DFT results

When substitutional Ni on the Ti site (Ni_Ti) in rutile titanium(IV) oxide in P4_2/mnm (charge +2, spin 1, about Cs symmetry, nucleus: Ni with 6 O at 1.85 to 1.87 Å, part of the defect, 1.86 Å from the atom with the most spin) is calculated with PBEsol on HSE06 geometries (remark: transition-metal guests' couplings missed their lab check; a lower, rearranged state exists; the ground state is unsure; not a gapped ground state in this method; much of the isotropic part may be the PAW potential's error; the orbital term is left out, and may be large), the Fermi contact term for ⁶¹Ni is 14.3 MHz.